Computed values

## titanium gallium antimonide (Ti5GaSb3) (space group P63/mcm)
the Boltzmann equation for a metal (on r2SCAN's electron-phonon coupling, with PBEsol's spin-orbit correction) results
electronic mean free path ℓ at T = 300 K from r²SCAN, with any spin–orbit coupling correction included: 4.7 nm
r2SCAN electron-phonon resistivity at 300 K, SOC-corrected where applicable: 80.44 micro-ohm cm
r2SCAN square-wire resistivity ρ (w = 8 nm, T = 300 K, any SOC correction included): 100.4 micro-ohm cm
Drude relaxation time at 300 K: 18.0 fs
ratio of worst-direction to best-direction resistivity in r2SCAN, after any SOC correction: 1.21
lowest principal value of ρe-ph at 300 K from r2SCAN with any correction for spin-orbit interaction: 71.15 micro-ohm cm

## scandium titanium nitride (ScTi3N4) (space group Pm-3m)
phonons alone in r2SCAN, at 300 K results
electronic mean free path ℓ at T = 300 K from r²SCAN, with any spin–orbit coupling correction included: 4.2 nm
intrinsic (phonon-limited) resistivity ρ at 300 K: 18.78 micro-ohm cm

## Zr3GeN2 (space group P63/mmc)
phonons alone in r2SCAN, at 300 K results
electronic mean free path ℓ at T = 300 K from r²SCAN, with any spin–orbit coupling correction included: 4.7 nm
intrinsic (phonon-limited) resistivity ρ at 300 K: 37.11 micro-ohm cm

## PaN (space group Fm-3m)
the Boltzmann equation for a metal (on r2SCAN's electron-phonon coupling, with PBEsol's spin-orbit correction) results
electronic mean free path ℓ at T = 300 K from r²SCAN, with any spin–orbit coupling correction included: 22.9 nm
r2SCAN electron-phonon resistivity at 300 K, SOC-corrected where applicable: 6.30 micro-ohm cm
r2SCAN square-wire resistivity ρ (w = 8 nm, T = 300 K, any SOC correction included): 18.0 micro-ohm cm
Drude relaxation time at 300 K: 43.55 fs
ratio of worst-direction to best-direction resistivity in r2SCAN, after any SOC correction: 1.00
lowest principal value of ρe-ph at 300 K from r2SCAN with any correction for spin-orbit interaction: 6.30 micro-ohm cm